Simulation summary

crystal & case & method & remark & activation energy of the vacancy hop relative to Ta's own (barrier difference less binding) [eV] \\
\hline
substitutional Ag on the Ta site in amorphous TaB2 & mean over sites & PBEsol on r2SCAN geometries & not checked against measurements; a learned potential made the glass; some hops end in hardly any well; only 2 sites gave a value; sites were chosen for an easy hop of the host's atom & -2.19 \\